Computed values

When Ge2CSn3Si2 (No. 8) is calculated with PBEsol+D3(BJ) (remark: doubtful: it includes the strain energy of another functional's geometry), the ΔH_mix relative to Ge3Sn3Si2 (Cm) and C3Sn3Si2 (Cm) is 44.62 meV/atom. We ran PET-MAD-S 1.6 (machine-learned potential) on GeC2Sn3Si2 (No. 1) and found that its ΔH_mix relative to Ge3Sn3Si2 (Cm) and C3Sn3Si2 (Cm) is 30.22 meV/atom.